| formula | symmetry | theory | remark | highest zone-center phonon [cm-1] |
|---|---|---|---|---|
| Y3AgAl3Ge2 | P-62m | PET-OMat-S (machine-learned potential) | without LO-TO splitting | 270 |
| V4Fe5Al | P4/mmm | DFT-PBEsol | without LO-TO splitting | 390 |
| BaMgAg | P4/nmm | DFT-PBEsol | without LO-TO splitting | 209 |
| NiAu4 | I4/m | EAM (force field) | without LO-TO splitting | 146 |